{"compound": "Ni₂AuCa₂", "space_group": "Immm, orthorhombic", "method": "TM", "N(E) within ~0.2 eV of EF [states/eV per atom]": 0.511}